Hf5GaSn3 in P63/mcm, point defect Sc_{Hf} (8-fold site), 1 in 20 by GGA-PBE => D(E) averaged from about 0.4 eV below to about 0.4 eV above E_F 0.573 states/eV per atom